formula & functional & remark & intrinsic forward barrier from the minimum immediately before the transition state [eV] & reverse activation energy relative to the adjacent product-side local minimum [eV] \\
\hline
CHCCHCC* → CHCCCC* + H* reaction on RuAl(110) & non-spin-polarized r2SCAN+rVV10//rev-vdW-DF2 & the same calculation in rev-vdW-DF2 missed its lab check; these minima needn't be the lowest & 1.492 & 0.658 \\